Calculations on MgNi4Ge (P-6m2) (under 5 GPa) with DFT (PBEsol) yield an average volume per atom of 11.4 Å³/atom.